Calculated properties

formula & theory & remark & E_TS − E_IS, with the reactants adsorbed separately as the initial state [eV] \\
\hline
the reaction MoO2Cl2* + H* → MoO2Cl* + HCl* on Mo(321) & r2SCAN+rVV10//rev-vdW-DF2 & the same calculation in rev-vdW-DF2 missed its lab check; probably too high; only an estimate, as no saddle converged & 2.81 \\
surface reaction NH3(ads) + F(ads) → NH2(ads) + HF(ads) on Ru(0001) & RPBE//rev-vdW-DF2 & a lower minimum lies just before the saddle & 0.83 \\